When a neutral Si-on-Ge antisite (next to 2 Si and 2 Sn) in SnGe2Si7 [Imm2] (50-atom cell, from the pure elements) is calculated with DFT-HSE06 (remark: doubtful: it includes the strain energy of another functional's geometry), the energy of formation is 0.05 eV. When nickel incorporated on the iron sublattice (NiFe) in NbFeB4 [#191] (sublattice concentration 1/4) is calculated with DFT-HSE06, the density of electronic states g(E) within roughly 0.4 eV on either side of the Fermi level is 0.208 states/eV per atom. When a Hf3Sb(110) slab [#82] (15.7 Å thick) is calculated with PET-OMat-S (machine-learned potential), the surface energy is 1.28 J/m². When tungsten incorporated on the indium sublattice (WIn) (site 1 of 2) in c-In2O3 (sublattice concentration 1/16) is calculated with DFT-r2SCAN (remark: doubtful: the k-mesh, or the interpolation on it, may be too coarse), the ⟨d⟩ from the doped site to its 6 NNs is 2.050 Å. We ran DFT-PBEsol on a Ni2GaGe2(100) slab [#59] (8.0 Å thick) and found that its density of electronic states g(E) within roughly 0.2 eV on either side of the Fermi level is 0.391 states/eV per atom. We ran DFT-HSE06 on a V5W4Cr(110) slab [#123] (6.4 Å thick) and found that its electron work function is 5.02 eV. When tin incorporated on the aluminum sublattice (SnAl) (site 1 of 3) in Co4CuAl5 [#123] (20% Sn-doped) is calculated with DFT-PBEsol, the density of electronic states g(E) within roughly 0.4 eV on either side of the Fermi level is 0.535 states/eV per atom. When a LaO2(010) slab [#12] (10.2 Å thick) is calculated with r2SCAN+rVV10+SOC, the EA is 0.79 eV. We ran r2SCAN+D3(BJ)-ATM+SOC on the (001) surface of In2Al [C2/c] (8.9 Å film) and found that its electron work function is 3.99 eV. When the (11-20) surface of RuIrPd [P3m1] (5.4 Å film) is calculated with DFT-PBEsol, the electron work function is 4.94 eV. We ran DFT-r2SCAN on a neutral H interstitial in Sr2Au6AgZn [C2/m] (30-atom cell, from the pure elements) and found that its energy of formation is 0.32 eV. We ran r2SCAN+D3(BJ) on a sheet of VSb3Se8 [R-3m] (1 layer) and found that its enthalpy of formation is -0.30 eV/atom. When Sc4Co3Ga [#123] is calculated with PBEsol+DMFT, the largest lasting magnetic moment of any d shell in the paramagnetic regime is 0.272 Bohr magnetons and the max. d-shell μ_inst is 1.429 Bohr magnetons. When a HfNb2C3(10-10) slab [#164] (5.5 Å thick) is calculated with DFT-HSE06, the density of electronic states g(E) within roughly 0.2 eV on either side of the Fermi level is 0.378 states/eV per atom. We ran DFT-HSE06 on tellurium incorporated on the bromine sublattice (TeBr) in Cs2PdI2Br4 [#139] (sublattice concentration 1/16) (remark: doubtful: it includes the strain energy of another functional's geometry) and found that its ΔE_sub is 1.90 eV. We ran PET-OMAD-S (machine-learned potential) on AgIn4 [#87] and found that its enthalpy of formation is 0.04 eV/atom. When CaNiO3 [#167] is calculated with DFT (LDA), the density of electronic states g(E) within roughly 0.2 eV on either side of the Fermi level is 0.635 states/eV per atom. When an Au2Cu2SnSb(100) slab [#107] (4.2 Å thick) is calculated with DFT-PBEsol (remark: doubtful), the density of electronic states g(E) within roughly 0.2 eV on either side of the Fermi level is 0.278 states/eV per atom. When a EuGa4(100) slab [#139] (6.5 Å thick) is calculated with DFT-HSE06 (remark: doubtful: it includes the strain energy of another functional's geometry), the surface energy is 0.74 J/m². We ran GW (G₀W₀@r2SCAN) on ZnGeO3 ilmenite and found that its calculated largest energy gap near the Fermi level is 4.823 eV and its calculated HOMO-LUMO energy gap ΔEHL is 4.823 eV. When a MgSeO4(100) slab [#82] (8.1 Å thick) is calculated with DFT-HSE06, the EA is 4.18 eV. When ruthenium incorporated on the copper sublattice (RuCu) in orthorhombic SrCuO2 (sublattice concentration 1/8) is calculated with BEEF-vdW (remark: doubtful: it includes the strain energy of another functional's geometry), the ΔE_sub is 0.78 eV. We ran DFT-HSE06 on MoIr8 [I4/mmm] (remark: doubtful: it includes the strain energy of another functional's geometry) and found that its enthalpy of formation is -0.18 eV/atom. When a neutral vacancy on the bromine sublattice (VBr) in Ag2RhBr6 [#162] (calculated in a cell of 27 atoms) is calculated with r2SCAN+D3(BJ), the density of electronic states g(E) within roughly 0.4 eV on either side of the Fermi level is 0.678 states/eV per atom. We ran DFT-HSE06 on K2HgSiTe4 [#121] and found that its calculated largest energy gap near the Fermi level is 1.590 eV and its calculated HOMO-LUMO energy gap ΔEHL is 1.590 eV. When silicon incorporated on the nitrogen sublattice (SiN) (site 1 of 3) in InGa3Al2N6 [#5] (sublattice concentration 1/18) is calculated with AK13, the total spin magnetic moment of the cell is 0.996 Bohr magnetons and the highest spin moment of any atom is 0.220 Bohr magnetons. We ran r2SCAN+SOC on molybdenum incorporated on the hafnium sublattice (MoHf) (next to 6 N) in Hf2Nb2CN3 [#123] (sublattice concentration 1/8) (remark: doubtful) and found that its ΔE_sub is 2.89 eV. When mercury incorporated on the zinc sublattice (HgZn) (site 3 of 3) in CaZn11 [#141] (sublattice concentration 1/22) is calculated with r2SCAN+D3(BJ) (remark: doubtful: it includes the strain energy of another functional's geometry), the ΔE_sub is 0.44 eV. When a two-dimensional structure of VSn4Se10 [#12] (2 layers thick) is calculated with rVV10 (remark: doubtful: the cells may differ in a second way, such as a distortion that only some of them made, so their differences needn't come from the stated change), the density of electronic states g(E) within roughly 0.2 eV on either side of the Fermi level is 0.238 states/eV per atom, the degree of spin polarisation around EF is 45.58 % and the highest spin moment of any atom is 0.655 Bohr magnetons. We ran vdW-DF-cx on a neutral vacancy on the barium sublattice (VBa) in Ba2Au4In3Sb [#115] (30-atom supercell, referenced to the pure elements) (remark: doubtful: it includes the strain energy of another functional's geometry) and found that its energy of formation is 4.06 eV. When Ba2AuAg3Sn4 [#115] is calculated with DFT-r2SCAN, the density of electronic states g(E) within roughly 0.4 eV on either side of the Fermi level is 0.459 states/eV per atom. When La6GeSe5 [#12] is calculated with PET-OMAD-S (machine-learned potential), the compression modulus is 72 GPa.